At the HSE06 level, the SrMgGe(001) surface (Pnma, orthorhombic) (film thickness 4.2 Å) shows an average distance from each atom to its closest neighbor of 2.822 angstrom, a vertical distance between the film's topmost and bottommost nuclei of 3.081 angstrom and a minimum nearest-neighbour distance of 2.693 angstrom.
According to r2SCAN, the NbRu2RhAl2(110) surface (P4mm, tetragonal) (film thickness 8.6 Å) has an average distance from each atom to its closest neighbor of 2.562 angstrom, a vertical distance between the film's topmost and bottommost nuclei of 6.814 angstrom and a minimum nearest-neighbour distance of 2.487 angstrom.
According to PBEsol, a (100) film of Ba2As (about 10 Å thick, with La for the outermost Ba) has an average distance from each atom to its closest neighbor of 3.173 angstrom, an out-of-plane distance between the outermost atoms of 7.782 angstrom and a nearest-neighbour separation between a substitutional atom and the host film of 3.016 angstrom.
At the r2SCAN level, the MgAg2Cu(110) surface (Fm-3m, cubic) (film thickness 4.4 Å) shows an average distance from each atom to its closest neighbor of 2.687 angstrom, a vertical distance between the film's topmost and bottommost nuclei of 2.507 angstrom and a minimum nearest-neighbour distance of 2.647 angstrom.
At the r2SCAN+D3(BJ) level, a 2D form of Bi3Sb3S4Te5 (P1, triclinic) (2 ML) shows an average distance from each atom to its closest neighbor of 2.817 angstrom, an out-of-plane distance between the outermost atoms of 17.28 angstrom and a mean layer spacing of 10.03 angstrom.
According to r2SCAN, the ZrPtPdIn(110) surface (F-43m, cubic) (film thickness 4.6 Å) has an average distance from each atom to its closest neighbor of 2.695 angstrom, a vertical distance between the film's topmost and bottommost nuclei of 2.715 angstrom and a minimum nearest-neighbour distance of 2.628 angstrom.
According to r2SCAN, the Cr8Ru5(10-11) surface (R-3m, rhombohedral) (film thickness 11.8 Å) has an average distance from each atom to its closest neighbor of 2.353 angstrom, a vertical distance between the film's topmost and bottommost nuclei of 11.01 angstrom and a minimum nearest-neighbour distance of 2.178 angstrom.
According to r2SCAN, the ZrTiN(010) surface (C2/m, monoclinic) (film thickness 4.7 Å) has an average distance from each atom to its closest neighbor of 2.017 angstrom, a vertical distance between the film's topmost and bottommost nuclei of 3.127 angstrom and a minimum nearest-neighbour distance of 1.913 angstrom.
According to r2SCAN, the TaPd(110) surface (P4/mmm, tetragonal) (film thickness 3.9 Å) has an average distance from each atom to its closest neighbor of 2.659 angstrom, a vertical distance between the film's topmost and bottommost nuclei of 1.800 angstrom and a minimum nearest-neighbour distance of 2.644 angstrom.
According to r2SCAN, the Nb2Ru(001) surface (I4/mmm, tetragonal) (film thickness 19.1 Å) has an average distance from each atom to its closest neighbor of 2.730 angstrom, a vertical distance between the film's topmost and bottommost nuclei of 17.47 angstrom and a minimum nearest-neighbour distance of 2.674 angstrom.
At the HSE06+D3 level, a 2D form of TaMoReSe6 (Cm, monoclinic) (1L) shows an average distance from each atom to its closest neighbor of 2.508 angstrom, an out-of-plane distance between the outermost atoms of 3.362 angstrom, a unit cell dimension a of 3.291 angstrom and a lattice parameter b of 17.07 angstrom.
At the r2SCAN level, the (100) surface of RbCuFCl2 (I4/mcm) (7.3 Å film) shows an average distance from each atom to its closest neighbor of 2.312 angstrom, a vertical distance between the film's topmost and bottommost nuclei of 6.727 angstrom and a minimum nearest-neighbour distance of 1.951 angstrom.
At the r2SCAN level, the CaMgIn(100) surface (P4/nmm, tetragonal) (film thickness 13.4 Å) shows an average distance from each atom to its closest neighbor of 3.080 angstrom, a vertical distance between the film's topmost and bottommost nuclei of 11.01 angstrom and a minimum nearest-neighbour distance of 2.973 angstrom.
According to HSE06, the Rb2TeSe2(110) surface (Cmc2_1, orthorhombic) (film thickness 12.7 Å) has an average distance from each atom to its closest neighbor of 2.932 angstrom, a vertical distance between the film's topmost and bottommost nuclei of 12.28 angstrom and a minimum nearest-neighbour distance of 2.522 angstrom.
According to r2SCAN, the WCo2Ni(100) surface (I-4m2, tetragonal) (film thickness 5.3 Å) (remark: doubtful) has an average distance from each atom to its closest neighbor of 2.457 angstrom, a vertical distance between the film's topmost and bottommost nuclei of 3.730 angstrom and a minimum nearest-neighbour distance of 2.412 angstrom.
At the r2SCAN level, the MgLaAgIn(110) surface (F-43m, cubic) (film thickness 5.1 Å) shows an average distance from each atom to its closest neighbor of 2.952 angstrom, a vertical distance between the film's topmost and bottommost nuclei of 3.033 angstrom and a minimum nearest-neighbour distance of 2.874 angstrom.
According to r2SCAN, the Ta2Co2AlSb(110) surface (I-42d, tetragonal) (film thickness 8.2 Å) has an average distance from each atom to its closest neighbor of 2.422 angstrom, a vertical distance between the film's topmost and bottommost nuclei of 6.764 angstrom and a minimum nearest-neighbour distance of 2.367 angstrom.
At the r2SCAN level, the Ca3Pt4Si2(010) surface (C2/m, monoclinic) (film thickness 6.4 Å) shows an average distance from each atom to its closest neighbor of 2.515 angstrom, a vertical distance between the film's topmost and bottommost nuclei of 4.380 angstrom and a minimum nearest-neighbour distance of 2.284 angstrom.
According to r2SCAN, the TaNb2C3(100) surface (P4/nmm, tetragonal) (film thickness 6.3 Å) has an average distance from each atom to its closest neighbor of 2.120 angstrom, a vertical distance between the film's topmost and bottommost nuclei of 4.727 angstrom and a minimum nearest-neighbour distance of 2.076 angstrom.
At the r2SCAN level, the LaNiGeN(100) surface (P4/nmm, tetragonal) (film thickness 3.8 Å) shows an average distance from each atom to its closest neighbor of 2.136 angstrom, a vertical distance between the film's topmost and bottommost nuclei of 2.356 angstrom and a minimum nearest-neighbour distance of 1.974 angstrom.
According to r2SCAN, the TiSiC2(100) surface (P-4m2, tetragonal) (film thickness 4.8 Å) has an average distance from each atom to its closest neighbor of 1.882 angstrom, a vertical distance between the film's topmost and bottommost nuclei of 3.289 angstrom and a minimum nearest-neighbour distance of 1.804 angstrom.
At the r2SCAN level, the ScZnSn(001) surface (Pnma, orthorhombic) (film thickness 12.3 Å) shows an average distance from each atom to its closest neighbor of 2.760 angstrom, a vertical distance between the film's topmost and bottommost nuclei of 10.92 angstrom and a minimum nearest-neighbour distance of 2.619 angstrom.
At the r2SCAN level, the (100) surface of ZrTi4Ir (C2/m) (8.1 Å film) shows an average distance from each atom to its closest neighbor of 2.458 angstrom, a vertical distance between the film's topmost and bottommost nuclei of 6.832 angstrom and a minimum nearest-neighbour distance of 2.104 angstrom.
According to r2SCAN, the VMo2B2(101) surface (P4/mbm, tetragonal) (film thickness 6.9 Å) has an average distance from each atom to its closest neighbor of 2.086 angstrom, a vertical distance between the film's topmost and bottommost nuclei of 6.110 angstrom and a minimum nearest-neighbour distance of 1.766 angstrom.